Calculated properties

Mo$_{3}$Co$_{2}$Cu$_{3}$ [R32] by PBEsol → formation energy 0.34 eV per atom
YZr$_{4}$TiGe$_{4}$ [P4/m] by rMS-RPBEl (remark: doubtful: it includes the strain energy of another functional's geometry) → formation energy -0.79 eV per atom
CuAl2GeO6 [P-3m1] by r2SCAN+D3(BJ) → formation energy -2.18 eV per atom
Ti$_{4}$C$_{2}$AsSe [P-6m2] by RPA@r2SCAN → formation energy -1.06 eV per atom